First-principles data

MgCd5Te6 (P-4m2), phosphorus on the tellurium site (P_Te) (site 1 of 3), 1 out of 12
functional: DD-PBE0
remark: doubtful
total spin moment per cell: 0.245 μ_B
max. atomic spin moment m_s: 0.035 μ_B